Simulation summary

At the PBEsol on HSE06 geometries level, In on Si's site next to interstitial Cr in diamond cubic Si (Fd-3m) (charge +1, spin 2, about Cs symmetry, nucleus: Si with 4 Si at 2.32 to 2.36 Å, 4.84 Å from the atom with the most spin, mean of 2 alike) (remark: the isotropic part lacks core polarization) shows a Fermi-contact hyperfine coupling a for silicon-29 of -6.24 MHz and a ²⁹Si dipolar hyperfine coupling T (A∥ = a<sub>iso</sub> + 2T) of -0.57 MHz.
According to HSE06, Si on C's site next to vanadium (V, which isn't a vacancy) on Si's site in 4H-SiC (P63mc) (4H polytype, charge 0, spin 1/2, on the quasi-cubic site of C and the quasi-cubic site of Si, about C1 symmetry, nucleus: Si with 4 C at 1.86 to 1.94 Å, 2.68 Å from the atom with the most spin) (remark: the isotropic part lacks core polarization) has a Fermi-contact hyperfine coupling a for silicon-29 of -24.7 MHz and a ²⁹Si dipolar hyperfine coupling T (A∥ = a<sub>iso</sub> + 2T) of -0.93 MHz.
At the r2SCAN on HSE06 geometries level, a tin substitutional on germanium next to a missing silicon atom (Sn<sub>Ge</sub>–V<sub>Si</sub>) in zinc-blende Si<sub>0.5</sub>Ge<sub>0.5</sub> (F-43m) (an ordered alloy, charge 0, spin 1, about C3v symmetry, nucleus: Si with 4 Ge at 2.40 Å, 5.99 Å from the atom with the most spin, mean of 6 alike) (remark: the ground state is unsure; probably depends on the cell's size; the isotropic part lacks core polarization) shows a Fermi-contact hyperfine coupling a for silicon-29 of -2.20 MHz and a ²⁹Si dipolar hyperfine coupling T (A∥ = a<sub>iso</sub> + 2T) of -0.87 MHz.
According to PBEsol on HSE06 geometries, a magnesium substitutional on silicon next to a tin substitutional on silicon (Mg<sub>Si</sub>–Sn<sub>Si</sub>) in α-quartz SiO<sub>2</sub> (charge -1, spin 1/2, about C1 symmetry, nucleus: Si with 4 O at 1.60 to 1.62 Å, 4.62 Å from the atom with the most spin) (remark: HSE06, which gave the structure, may spread the hole too far; the isotropic part lacks core polarization) has a Fermi-contact hyperfine coupling a for silicon-29 of 1.06 MHz and a ²⁹Si dipolar hyperfine coupling T (A∥ = a<sub>iso</sub> + 2T) of -0.07 MHz.